TS2 (aqueous W–O cleavage by HF2⁻, WO2(OH)-OWO2OH cluster model of WO3), 4 further explicit waters, etchant at 1 mol/L, a path on which the metal first binds the new group; at this point: W-F forms / ωB97M-V/SMD//B3LYP-D4 / W-O WBO (bond to leaving group): 0.80 / q_IAO(central W): 2.11 e / IAO atomic charge on the departing O atom: -0.83 e
a single Ge adatom on bare GaN(10-10) / rev-vdW-DF2 (remark: not checked against measurements; the adatom is metastable, as it's lower once it enters or rearranges the surface) / energy change on adsorbing an isolated atom on the surface (negative if bound): -3.102 eV